According to PBEsol, a (100) slab of Al₃As₃Ga₂P₂ in Imm2, no. 44 (slab thickness = 5.9 Å) has an average distance from each atom to its closest neighbor of 2.398 Å, a slab thickness between the outermost nuclei of 4.507 Å and a shortest nearest-neighbor distance of 2.343 Å.
At the PBEsol level, TiRu2Cu in P4/mmm shows a lattice parameter a of 3.063 Å, a lattice constant c of 5.683 Å, a density of 9.764 g/cm^3, an average distance from each atom to its closest neighbor of 2.578 Å and a shortest nearest-neighbor distance of 2.566 Å.
According to MACE-MPA-0 (machine-learned potential), OsRuTi₂ in Fm-3m, no. 225 has an E_form of -0.74 eV per atom.
At the PBE level, the (010) surface of Pb2STe in C2/m (11.0 Å film) shows an ionization potential (IP) of 4.44 eV.
At the SevenNet-l3i5 (machine-learned potential) level, neutral Bi on the Ni site (Bi_Ni) in NiAs-type BiNi (32-atom simulation cell, Ni-rich chemical potentials) shows a formation energy of 1.70 eV.
At the PBE level, a (001) slab of beta-MnO₂ in P4₂/mnm, no. 136 (slab thickness = 7.2 Å) (remark: not the ground state) shows a surface energy γ of 1.78 J m-2.
At the PBEsol level, a slab cut parallel to the (001) plane of CeTe (thickness ≈ 12 Å, S substituted for the outermost Te) shows a near-Fermi-level density of states (DOS, window half-width ≈ 0.2 eV) of 3.865 states/eV per atom, a spin polarization P close to the Fermi level of 80.25 % and a maximum local spin moment of 1.166 μ_B.
In experiments on Bi2Te3 (R-3m), the electron affinity is 5.2 eV. According to r2SCAN+D3(BJ), an ultrathin sheet of Bi₂Te₃ in R-3m, no. 166 (3 monolayers) has a CBM depth below vacuum of 4.39 eV.